DFT results

RuPtCu₂Al₂ (space group Fmm2, No. 42) | PET-OMAD-S (machine-learned potential) (remark: without LO-TO splitting) | highest phonon wavenumber at q = 0 (without LO–TO splitting): 379 1/cm
CrPd₂Ag₆ (space group C2/m, No. 12) | GGA-PBEsol | V/N: 15.9 Å³/atom
In₂Ga₂AlSb₅ (space group C222₁, No. 20), under biaxial strain of +0.5% in the (001) plane | r²SCAN | maximum first-shell bond length around aluminum: 2.684 angstrom
Ga6AlInAs7Sb (space group Cm), -1.5% uniaxial strain along [001] | r²SCAN | harmonic average of the effective mass of holes over crystal directions: 0.151 m0 | elastic strain energy: 1.987 meV per atom | uniaxial stress (+ tensile, − compressive): -1.686 GPa
Na₃Cu₃Zn₂NiO₆ (space group P31m, No. 157) | r²SCAN | E_form: -1.08 eV atom⁻¹
Ag₅Cu₂ (space group I4/mmm, No. 139) | MACE-MPA-0 (machine-learned potential) (remark: without LO-TO splitting) | highest phonon wavenumber at q = 0 (without LO–TO splitting): 189 1/cm
LuCo₃CuC (space group P6/mmm, No. 191) | AM05 | density of states within about 0.4 eV of the Fermi energy: 1.044 states/eV per atom
PdAg (space group Pmmn, No. 59) | EAM (force field) | V/N: 15.8 Å³/atom
Co₅Cu₄ (space group I4/mmm, No. 139) | MS-B86bl (remark: doubtful: it includes the strain energy of another functional's geometry) | E_form: 0.06 eV atom⁻¹
NaGaPH (space group P63mc) | DSH | strong-absorption onset (α = 10 μm⁻¹): 3.982 eV | reflectivity at 589 nm: 18.78 % | n(589 nm): 2.530 | extinction coefficient k at 589 nm: 0.000 | n(193 nm): 2.078 | extinction coefficient k at 193 nm: 1.997
TiVO3 (space group R3c) | evGW0@r2SCAN | calculated electronic band gap: 0.68 eV
Sr2ZrPt3Sb4 (space group P-4m2), -2.4% biaxial strain in the (001) plane | HSE12s+SOC | calculated electronic band gap: 0.00 eV